Simulation summary

When monoclinic Ca2Ga(CN2)2N (Pm, No. 6) is calculated with r²SCAN, the ΔEf is -0.83 eV/atom.
We ran r²SCAN on Rh2FeAl (P4/mmm) and found that its volume per atom is 13.3 Å³/atom.
We ran r²SCAN on monoclinic ErZrSbO5 (P2/c, No. 13) (remark: 4f levels left out) and found that its calculated smallest direct band-gap energy Eg,dir is 2.58 eV.
We ran r²SCAN+U+rVV10 on tetragonal FeTa2O6 (P42/mnm, No. 136) and found that its net magnetic moment μ is 0.00 μ_B/atom.
When hexagonal SrSn2 (P63/mmc, No. 194) is calculated with r²SCAN+rVV10, the ΔEf is -0.54 eV/atom.
When a tetragonal Fe5Si3(110) slab (I4/mcm, No. 140) is calculated with r²SCAN, the workfunction is 4.84 eV.
When a rhombohedral La2Rh3Ge(11-23) slab (R-3m, No. 166) is calculated with GGA-PBEsol, the surface energy per unit area is 1.37 J m⁻².
When orthorhombic Ni2SbP (Pnma, No. 62) is calculated with PET-MAD, harmonic, on a structure that the potential relaxed and DFT didn't, the wavenumber of the lowest-lying q = 0 optical phonon computed with an ML potential (negative for an unstable mode) is 58 cm⁻¹, the ω_max(Γ) (MLIP, no LO-TO splitting) is 374 cm⁻¹, the minimum phonon frequency over cell-doubling q-points with a machine-learned interatomic potential (negative values denote imaginary frequencies) is 33 cm⁻¹, the frequency of the most unstable phonon mode with a machine-learned interatomic potential (negative, or 0 if all modes are stable) is 0 cm⁻¹, the MLIP maximum phonon frequency is 379 cm⁻¹ and the average phonon frequency from a machine-learning interatomic potential is 194 cm⁻¹.
When tetragonal Si3O4N2H2 (I-42d, No. 122) is calculated with r²SCAN+rVV10, the net magnetic moment μ is 0.00 μ_B/atom.
When tetragonal MgSnSb2 (P-42c, No. 112) is calculated with HSE, the calculated smallest direct band-gap energy Eg,dir is 0.48 eV and the calculated Eg^SOC is 0.15 eV.
We ran r²SCAN on CaPtTl2 (Cmcm) and found that its net magnetic moment μ is 0.00 μ_B/atom.
We ran r²SCAN on orthorhombic Zr4PtGa3 (Amm2, No. 38) and found that its ΔEf is -0.79 eV/atom.